Task: estimate the r2SCAN result for the (110) surface of monoclinic cobalt monogermanide (10.7 Å film).
Answer: work function 4.8 eV